Simulation summary

Sr2AgCd in P21/m by PBEsol → formation energy from the elements -0.3 eV atom⁻¹
delta-Al3Ni2, +0.75% [1-100]/[0001] shear strain by HSE12 → mean density of states in a window of roughly ±0.2 eV centred on E_F 0.185 states/eV per atom